HSE06-D3(BJ)//r²SCAN+rVV10 with a CCSD(T) cluster correction run on α-quartz SiO₂(0001) surface with 9.7 geminal OH groups per nm², etch step (*O)2SiF2 + H2(g) → (*O)SiHF2 + *OH (H2 breaking the Si-O back bond), 1.44 nm² cell (remark: r2SCAN+rVV10 missed its lab check on barriers; a higher saddle may lie on the way; a lower path may exist) finished: activation barrier (from the adsorbed state) = 2.79 eV, transition-state energy (relative to the separated reactants) = 2.70 eV, reverse barrier = 1.60 eV
r²SCAN+rVV10 run on adsorbate-free Si(100) with p(2×2) dimer buckling, reaction PH2(tBu) → PH2* + tBu* (PH2(tBu) = (tert-butyl)phosphine), 1.18 nm² cell (remark: this method missed its lab check on barriers; a higher saddle may lie on the way; a lower path may exist) finished: activation barrier (from the adsorbed state) = 1.57 eV, transition-state energy (relative to the separated reactants) = -0.23 eV